optB88-vdW//rev-vdW-DF2 predicts that H atom transfer from adsorbed CH2C(CH2)N to the Al-terminated θ-CuAl2(001) surface, leaving CH2C(CH)N* (remark: not checked against measurements; the surface itself rearranges) has a reaction energy (each species adsorbed separately) of 1.02 eV.

rev-vdW-DF2//r²SCAN+rVV10 predicts that the reaction Cl* + H* → HCl(g) (recombinative desorption) at the two atoms of one dimer (Si-Cl and Si-H) on otherwise clean Si(001) 2×1 surface with one C atom in the nearest equivalent outermost-layer site not bonded to the site (2.36 nm² slab cell) (remark: not checked against measurements) has a reaction energy (to the separated products) of 2.68 eV.

PBE0-D3(BJ) on r²SCAN+rVV10 geometries gives the reaction Ge-O + HF → Ge-F + H-O of one molecule with one Ge-O bond in a-GeO2 (mean of representative bonds, n = 3) (remark: the same calculation in r2SCAN+rVV10 missed its lab check on reaction energies; a learned potential made the glass; at some sites the attacked bond doesn't fully break) a reaction energy (from the free gas and the empty glass, negative if favourable) of 0.07 eV.

r²SCAN+rVV10 predicts that the reaction Ru(C6H6)(chd) → Ru(C6H6)* + chd (Ru(C6H6)(chd) = (benzene)(1,3-cyclohexadiene)ruthenium) on amorphous WO3 with 4.1 OH per nm² (a model of tungsten's native oxide) (1.46 nm² cell) (remark: not checked against measurements; its electronic state is in doubt; may be too low, as electrons probably enter the slab's coarsely sampled conduction band; one patch of a glass that a learned potential made) has a reaction energy (from the separated reactants to the separated products) of 0.45 eV.

r²SCAN+rVV10//rev-vdW-DF2 gives the elementary step SiH2Cl2* + * → SiH2Cl* + Cl* on tetragonal WSi2(112) with Si termination (remark: not checked against measurements) a reaction energy (each species adsorbed separately) of -1.41 eV.

rev-vdW-DF2//r²SCAN+rVV10 gives the reaction SiH3(nBu) → C4H11Si* + H* (by C-H scission; SiH3(nBu) = butylsilane) on bare W(110) (1.13 nm² cell) (remark: not checked against measurements) a reaction energy (from the separated reactants to the adsorbed products) of -2.89 eV.

rev-vdW-DF2 predicts that the loss of one N atom from adsorbed NBN to the Mo(321) surface, leaving BN* and N* (remark: not checked against measurements) has a reaction energy (each species adsorbed separately) of -0.12 eV.

r²SCAN+rVV10//rev-vdW-DF2 gives C2H2* → 2 CH* on CO-precovered Rh(111) (6.0 CO/nm²) (simulation cell of 1.01 nm² in the surface plane) (remark: not checked against measurements; the slab's lower magnetic state isn't used) a reaction energy (each species adsorbed separately) of -0.42 eV.

optB88-vdW//rev-vdW-DF2 predicts that the reaction AlH3Cl* + ScCl2* → AlH2Cl* + ScHCl2* on Al/Sc-terminated Al3Sc(111) (remark: this method puts whole depositions too far uphill) has a reaction energy (each species adsorbed separately) of -0.32 eV.

HSE06-D3(BJ)//r²SCAN+rVV10 predicts that the reaction Mo(CO)6 → Mo(CO)5* + CO on amorphous MoO3 with 4.1 OH/nm² (model of the native oxide on Mo) (lateral cell area: 1.46 nm²) (remark: not checked against measurements; one patch of a glass that a learned potential made) has a reaction energy (from the separated reactants to the separated products) of 0.46 eV.

r²SCAN+rVV10//rev-vdW-DF2 predicts that the PF2* ⟶ PF* + F* dissociation on the mixed Ru/Si-terminated (110) facet of RuSi (CsCl type) (remark: not checked against measurements) has a reaction energy (each species adsorbed separately) of 0.22 eV.

RPBE//rev-vdW-DF2 gives the loss of one H atom from adsorbed CCHC(C)CHO to the Ru(10-11) surface, leaving CCHC(C)CO* and H* (remark: not checked against measurements) a reaction energy (each species adsorbed separately) of 0.06 eV.

optB88-vdW//rev-vdW-DF2 predicts that RuH* + H* → Ru* + H2* on an Al-terminated RuAl(100) slab (remark: this method puts whole depositions too far uphill) has a reaction energy (each species adsorbed separately) of 0.58 eV.

PBE0-D3(BJ) on r²SCAN+rVV10 geometries gives the reaction P=O + H2O → P(OH)-OH of one molecule with one P=O bond in phosphosilicate glass with one P to eight Si (modelled as Si32P4O74) (at one 1.45 Å bond picked for a low transition state, with the attacked P bonded to 4 O, and the double bond's O to 1 P) (remark: the same calculation in r2SCAN+rVV10 missed its lab check on reaction energies; the glass is a bond-switching model) a reaction energy (from the free gas and the empty glass, negative if favourable) of -0.05 eV.

r²SCAN+rVV10//rev-vdW-DF2 gives the surface reaction AlClI_ads → AlI_ads + Cl_ads on RhAl(110), Al/Rh termination (remark: this method puts whole depositions too far uphill; a pose with a barely broken bond is lower) a reaction energy (each species adsorbed separately) of 0.08 eV.

r²SCAN+rVV10 predicts that the etch step (*Si)3SiCl + Cl2(g) → (*Si)2SiCl2 + *SiCl (Cl2 breaking the Si-Si back bond) on Si(111), with one H on each top Si atom (1.15 nm² cell) (remark: not checked against measurements; a ligand bridges two atoms, which the equation doesn't show; other bonds change too) has a reaction energy (from the separated reactants to the product) of -0.28 eV.

RPBE//rev-vdW-DF2 gives the reaction CH2OH* → CH2* + OH* on Al/Ni-terminated NiAl(110) (remark: not checked against measurements) a reaction energy (each species adsorbed separately) of -0.34 eV.

r²SCAN+rVV10//rev-vdW-DF2 gives cyclo[CH(SiI2)CHCHCHCH]_ads → Cp_ads + SiI2_ads on IrSi(011) (Si termination, b < a < c) (remark: not checked against measurements) a reaction energy (each species adsorbed separately) of 0.31 eV.

optB88-vdW//rev-vdW-DF2 predicts that the reaction SiHN(C(CH3)(NCH(CH3)2))(CH(CH3)2)* → iPr-amd* + SiH* on Ni/Si-terminated NiSi(010) (axes b < a < c) (iPr-amd: N,N'-diisopropylacetamidinate) (remark: not checked against measurements) has a reaction energy (each species adsorbed separately) of -0.65 eV.

r²SCAN+rVV10 predicts that the reaction H2 → H* + H* on pristine TiC(100) (lateral cell area: 1.21 nm²) (remark: not checked against measurements) has a reaction energy (from the separated reactants to the adsorbed products, with the surface annealed) of -1.02 eV.

r²SCAN+rVV10//rev-vdW-DF2 predicts that the surface reaction TiF4(ads) + SiI3(ads) → TiF3(ads) + SiFI3(ads) on Si-terminated C54 TiSi2(111) (remark: this method puts whole depositions too far uphill) has a reaction energy (each species adsorbed separately) of 0.40 eV.

optB88-vdW//rev-vdW-DF2 gives the H-elimination step cyclo[CCHCH2CHCHCH]* → cyclo[CCHCHCHCHCH]* + H* on an Co(0001) slab (remark: not checked against measurements) a reaction energy (each species adsorbed separately) of -0.43 eV.

r²SCAN+rVV10//rev-vdW-DF2 predicts that SiCl2F2(ads) → SiClF2(ads) + Cl(ads) on Si-terminated TaSi2(10-12) (remark: not checked against measurements) has a reaction energy (each species adsorbed separately) of -0.95 eV.

r²SCAN on r²SCAN+rVV10 geometries predicts that the reaction Zr-O + NH3 → Zr-NH2 + H-O of one molecule with one Zr-O bond in amorphous ZrO2 (at one 2.05 Å bond picked as typical, with the attacked Zr bonded to 7 O, and the leaving O to 3 Zr at angles of 98° and 140° to the bond) (remark: the same calculation in r2SCAN+rVV10 missed its lab check on reaction energies; a learned potential made the glass; other bonds change too; the search is unsure in glasses with a metal; the attacked bond doesn't fully break; includes a lasting rearrangement of the glass) has a reaction energy (from the free gas and the empty glass, negative if favourable) of 2.17 eV.

rev-vdW-DF2//r²SCAN+rVV10 gives the reaction [C4H9S]* + HfCl4 → Cl* + [C4H9S]HfCl3* at a full inhibitor layer of butanethiol (bound by BuSH + OH* → C4H9S* + H2O; 3.1 per nm²), less one molecule per cell, on amorphous Ta2O5 with 4.7 OH per nm² (1.27 nm² cell) (remark: not checked against measurements; one patch of a glass that a learned potential made; the slab has a lower form) a reaction energy (from the separated reactants to the adsorbed products) of -1.52 eV and a reaction energy (from the separated reactants to the separated products) of 0.41 eV.

rev-vdW-DF2 predicts that the elementary step Ti(NH3)Cl* → TiCl* + NH3* on TiN(100) with mixed N/Ti termination (remark: this method puts whole depositions too far uphill) has a reaction energy (each species adsorbed separately) of 0.38 eV.

ωB97M-V//r²SCAN+rVV10 gives the ligand transfer Cl* + CH3COOH → CH3COO* + HCl, which hands CH3COO to a top Hf atom (originally bonded to 4 O and 3 Cl) on Cl-terminated m-HfO2(-111) (9.2 Cl nm⁻²) (lateral cell area of 1.31 nm²) (remark: not checked against measurements; a far lower form of the product probably exists; includes the strain of a crowded layer; the product has a lower form) a reaction energy (from the separated reactants to the separated products) of 0.02 eV and a desorption energy of the gaseous product of 0.32 eV.

r²SCAN+rVV10//rev-vdW-DF2 predicts that the splitting of surface-bound Ti(CH3)2 into surface-bound Ti(CH3) and CH3 on the Si-terminated (210) face of TiSi (b shortest, a longest) (remark: this method puts whole depositions too far uphill) has a reaction energy (each species adsorbed separately) of 0.77 eV.

rev-vdW-DF2 on r²SCAN+rVV10 geometries gives the reaction Si-Si + H2 → Si-H + H-Si of one molecule with one Si-Si bond in hydrogenated amorphous silicon (a-Si:H) containing 10% hydrogen (H12Si108 supercell) (at a 2.33 Å bond chosen as representative, where the Si under attack is bound to 4 Si and the departing Si to 4 Si, the latter's back bonds at 89°, 111° and 134° to the bond) (remark: the same calculation in r2SCAN+rVV10 missed its lab check on reaction energies; a learned potential made the glass; some cells of the glass have a lower form) a reaction energy (from the free gas and the empty glass, negative if favourable) of 0.95 eV.

r²SCAN+rVV10 gives the reaction O-H* + TiCl4 → O-TiCl3* + HCl (first ligand exchange) on hydroxylated anatase TiO2(001), with 4.7 terminal OH per nm² (1.28 nm² cell) (remark: not checked against measurements; other bonds change too) a reaction energy (from the separated reactants to the separated products) of -0.14 eV, a reaction energy (from the separated reactants to the adsorbed products, before desorption) of -0.62 eV and a desorption energy of the gaseous product of 0.48 eV.

rev-vdW-DF2//r²SCAN+rVV10 gives the etch step HBr(g) → Br (on 2 Sr) + H (on 1 O) (HBr splitting its H-Br bond, starting over Sr and O) on SrTiO3(001) (tetragonal phase, SrO termination, no adsorbates) (lateral cell area of 1.21 nm²) (remark: not checked against measurements) a reaction energy (from the separated reactants to the product) of -2.61 eV.

rev-vdW-DF2 predicts that the SiH2CH2CHCH2* → CH2CHCH2* + SiH2* step on the Si-terminated PtSi(011) surface, indexed with b < a < c (remark: not checked against measurements) has a reaction energy (each species adsorbed separately) of 0.16 eV.